Simulation summary

At the HSE06 on r2SCAN geometries level, an In atom (bonded to 6 O; 3.88 Å from the defect) at an O vacancy holding two H (charge 0; as two H on metals; the missing O was bonded to 2 Ga and 1 Zn; nearest metals Zn at 1.8 Å, Ga at 2.0 Å, Ga at 2.2 Å, In at 3.6 Å and Zn at 3.7 Å) in amorphous InGaZnO4 (cooled at 270 K/ps) (remark: such values missed their lab check, which had only other elements; a learned potential made the glass; includes a lasting rearrangement of the glass) shows a quadrupole coupling C_Q of ¹¹⁵In of 154 MHz.